Simulation summary

At the WC level, B2 ZrCu (uniaxial strain ∥ [111]: +1.5%) shows an electronic DOS in a window of about ±0.2 eV centered on the Fermi energy of 1.355 states/eV per atom, an average band velocity magnitude at EF of 3.042 10⁵ m/s, a total energy per atom referenced to zero strain of 1.667 meV/atom and a uniaxial normal stress (compression negative) of 1.950 GPa.
According to r²SCAN, Al3BP4 (space group Amm2) has a formation enthalpy of -0.48 eV/atom.
According to LDA, AuIr3 (space group I4/mmm) (fixed Ir3Rh cell) (remark: doubtful) has an average band velocity magnitude at EF of 4.152 10⁵ m/s.
According to r²SCAN, Fe2MgB2 (space group I4/mmm) (remark: not the ground state; doubtful) has a formation enthalpy of -0.09 eV/atom.
At the GGA-PBEsol level, Ir3Al5Rh (space group Imm2) (fixed RhCo5Ir3 cell) shows an electronic DOS in a window of about ±0.2 eV centered on the Fermi energy of 0.370 states/eV per atom.
At the r²SCAN level, BeCd3Te4 (space group R3m) shows an average electron effective mass of 0.12 m_0.
According to GGA-PBEsol, BAl3N2P2 (space group P3m1) has a formation enthalpy of -0.32 eV/atom.
At the HSEsol level, ordered Sr0.5Ca0.5PdSn2Si (space group C2) (fixed SrCaPd2Ga4Si2 cell) shows a theoretical band gap of 0.00 eV.
At the HSE06 level, thortveitite-type Co2P2O7 shows a largest local magnetic moment (spin contribution) of 2.766 μ_B.
According to HSE06@PBE, In2AlN3 (space group Cm) has a theoretical Eg^dir of 1.562 eV.
At the GGA-PBEsol level, WZr8 (space group I4/mmm) shows a bulk modulus of 98 GPa.
According to vdW-DF2, V4CaO10 (space group Pmm2) (in the ferromagnetic phase) has a theoretical band gap of 0.00 eV.
According to r2SCAN+SOC, Pt7Al (space group Fm-3m) has an electronic DOS in a window of about ±0.2 eV centered on the Fermi energy of 0.925 states/eV per atom.
According to r2SCAN-L, SnPt2Pu2 (space group P4/mbm) (remark: doubtful: it includes the strain energy of another functional's geometry) has a formation enthalpy of -0.96 eV/atom.
According to LDA, CaCoNiSi2 (space group Imma) (remark: doubtful: it includes the strain energy of another functional's geometry) has a ΔE vs. I-4m2 order of -9.677 meV/atom.
According to r²SCAN, C6H11NO2 (space group Pna2_1) (under 4 GPa) has a hole eff. mass (directional harmonic avg.) of 1.722 m_0.